Compound	System	Method	Remark	Infrared intensity I_⊥ (per cell, field perpendicular to the surface plane) [km/mol]
α-cristobalite SiO2(101) surface with 4.9 single silanol groups per nm²	band of the bend of OH bonded to Si (mixed with the Si-O stretch of OH bonded to Si; motion of the slab's own bonds; 5 modes per cell) at the reacting site after the step Zr-O-H* + HfCl4 → Zr-O-HfCl3* + HCl (earlier: ZrCl4 binds at O-H and loses Cl as HCl, then H2O replaces the grafted group's Cl with OH, releasing HCl (three times)), 1.6 nm² supercell	rev-vdW-DF2	not checked against measurements; the product may have lower forms	290